First-principles data

formula, symmetry, functional, result
B₄Ta₃V₃, "Amm2, orthorhombic", DFT (r2SCAN), mean Bader charge (Ta) 1.06 e; mean Bader charge (V) 0.81 e; mean Bader charge (B) -1.41 e
C₉H₁₆N₂O₆, "Cc, monoclinic", r2SCAN+rVV10, mean Bader charge (C) 0.57 e; mean Bader charge (H) 0.25 e; mean Bader charge (O) -1.26 e; mean Bader charge (N) -0.78 e
InNiRhZn, "Pmmm, orthorhombic", DFT (r2SCAN), mean Bader charge (Ni) -0.23 e; mean Bader charge (Rh) -0.67 e; mean Bader charge (Zn) 0.34 e; mean Bader charge (In) 0.56 e
CKNSe, "P2₁/c, monoclinic", r2SCAN+rVV10, mean Bader charge (K) 0.86 e; mean Bader charge (C) 0.69 e; mean Bader charge (N) -1.42 e; mean Bader charge (Se) -0.12 e
Br₄In₂KNa, "P2/m, monoclinic", r2SCAN+rVV10, mean Bader charge (K) 0.82 e; mean Bader charge (Na) 0.88 e; mean Bader charge (In) 0.72 e; mean Bader charge (Br) -0.79 e
FLaO₄W, "C2/m, monoclinic", DFT (r2SCAN), mean Bader charge (La) 2.34 e; mean Bader charge (W) 2.97 e; mean Bader charge (O) -1.13 e; mean Bader charge (F) -0.79 e
Fr2NaInCl6, Fm-3m, r2SCAN+rVV10, mean Bader charge (Fr) 0.89 e; mean Bader charge (Na) 0.89 e; mean Bader charge (In) 1.76 e; mean Bader charge (Cl) -0.74 e
AlCuSe₂, "R3m, rhombohedral", DFT (r2SCAN), mean Bader charge (Cu) 0.39 e; mean Bader charge (Al) 2.15 e; mean Bader charge (Se) -1.27 e
RuS₆Ti₃, "R3̄, rhombohedral", DFT (r2SCAN), mean Bader charge (Ti) 1.74 e; mean Bader charge (Ru) 0.66 e; mean Bader charge (S) -0.98 e
B₂Cu₃Pt₈, "C2/m, monoclinic", DFT (r2SCAN), mean Bader charge (Pt) -0.31 e; mean Bader charge (Cu) 0.36 e; mean Bader charge (B) 0.69 e
Mg₈Zr, "I4/mmm, tetragonal", DFT (r2SCAN), mean Bader charge (Mg) 0.51 e; mean Bader charge (Zr) -4.10 e
C3H4AgN3, Pna21, r2SCAN+rVV10, mean Bader charge (Ag) 0.59 e; mean Bader charge (C) 0.71 e; mean Bader charge (N) -0.97 e; mean Bader charge (H) 0.04 e